Computed values

FeCoPdNi in P4mm, (110) face, 7.2 Å thick by DFT (PBEsol) => surface energy σ 2.3 J/m²
Sc₃Pd₂In₃ in P-62m by r²SCAN+rVV10 => N(E) within ~0.4 eV of E_F 0.544 states/eV per atom
RhPt₅ in P4/mmm by PET-MAD-S 1.6 (machine-learned potential) => Hill shear modulus 47.69 GPa, Young's modulus E in the Hill approximation 133.5 GPa, C11 299.8 GPa, C12 173.1 GPa, C13 192.4 GPa, C33 275.0 GPa
SrCuBiSe₃ in P2₁/m, (010) face, 8.2 Å thick by PET-OMat-S+D3(BJ) (machine-learned potential) => surface energy σ 0.7 J/m²